## Ga3Al2N5 (Imm2)
DFT (PBEsol) results
lattice constant a: 3.148 Å
lattice constant b: 15.74 Å
lattice constant c: 4.440 Å
density: 5.028 g/cm³
mean distance to the nearest neighbour: 1.908 Å